MgZrIr₂ (space group Fm3̄m) / DFT (r2SCAN) / absorption of a small sphere in water (400 to 700 nm) 17 μm²/μm³ / absorption of a small sphere in water (700 to 1350 nm) 3.4 μm²/μm³
Mg₂PdAl₃ (space group R3̄m) / DFT (r2SCAN) / plasma frequency 6.06 eV / rms Fermi velocity 8.41 ×10⁵ m/s / resistivity times mean free path 12.6 ×10⁻¹⁶ Ω m² / lowest plasma frequency 4.95 eV / highest plasma frequency 6.54 eV / resistivity times mean free path along best axis 11.1 ×10⁻¹⁶ Ω m²